Formula; Method; Remark; Result
film of HfS₂ (0001) on Na₃P (0001); r2SCAN+rVV10; -; "ideal work of separation 0.55 J m-2; shortest interatomic distance across the interface 2.79 angstrom; interfacial dipole 2.39 eV"
film of NbSe₂ (0001) on YGa₂ (0001); r2SCAN+rVV10; -; "ideal work of separation 2.87 J m-2; shortest interatomic distance across the interface 2.67 angstrom; work function of NbSe₂ minus that of YGa₂ 2.05 eV"
film of t-HfO₂ (101) on RbNdS₂ (0001); r2SCAN+rVV10; -; "ideal work of separation 0.19 J m-2; shortest interatomic distance across the interface 3.09 angstrom; interfacial dipole 0.38 eV"
P63/mmc C(0001) on P21/m PbTi3O7(001); r2SCAN+rVV10; this method failed a lab check: work of separation; ideal work of separation 0.31 J m-2
film of TmAu (110) on InSe (0001) (P6̄m2); r2SCAN+rVV10; this method failed a lab check: work of separation; ideal work of separation 1.40 J m-2
film of Nd₂O₃ (0001) on Ag₂SiS₃ (101̄); r2SCAN+rVV10; -; "ideal work of separation 0.38 J m-2; shortest interatomic distance across the interface 2.22 angstrom; interfacial dipole 0.23 eV"
P63mc ZnO(10-10) on P63/mmc GaS(0001); r2SCAN+rVV10; -; "ideal work of separation 0.41 J m-2; shortest interatomic distance across the interface 3.05 angstrom; interfacial dipole 0.45 eV"
film of ScCl₃ (0001) on Sb₂Te₃ (0001); r2SCAN+rVV10; -; "ideal work of separation 0.17 J m-2; shortest interatomic distance across the interface 3.64 angstrom; interfacial dipole -0.01 eV"
film of ZnGeP₂ (100) on WO₃ (001); r2SCAN+rVV10; -; "ideal work of separation 0.53 J m-2; shortest interatomic distance across the interface 1.55 angstrom; interfacial dipole -1.87 eV"
film of Ni₃C (011̄2) on Pt (111); r2SCAN+rVV10; -; "ideal work of separation 4.23 J m-2; shortest interatomic distance across the interface 2.44 angstrom; work function of Ni₃C minus that of Pt -1.21 eV"
film of WS₂ (0001) on PdF₄ (100); r2SCAN+rVV10; -; "ideal work of separation 0.68 J m-2; shortest interatomic distance across the interface 2.66 angstrom; interfacial dipole -4.74 eV"
P-3m1 Ti2O(0001) on P-3m1 CaMg2As2(0001); r2SCAN+rVV10; this method failed a lab check: work of separation; ideal work of separation 1.69 J m-2
film of GaSe (0001) (P6₃/mmc) on Cu₂CdSiS₄ (010); r2SCAN+rVV10; -; "ideal work of separation 0.27 J m-2; shortest interatomic distance across the interface 3.41 angstrom; interfacial dipole -0.14 eV"
film of MnAl (001) on InP (100); r2SCAN+rVV10; this method failed a lab check: work of separation; ideal work of separation 2.34 J m-2
film of LiCoO₂ (101̄4) on CdZnTe₂ (001) [zincblende (100)]; r2SCAN+rVV10; -; "ideal work of separation 0.55 J m-2; shortest interatomic distance across the interface 1.99 angstrom; interfacial dipole -0.85 eV"
film of RbAu (110) on LaBO₃ (011); r2SCAN+rVV10; -; "ideal work of separation 0.91 J m-2; shortest interatomic distance across the interface 2.83 angstrom; interfacial dipole 0.45 eV"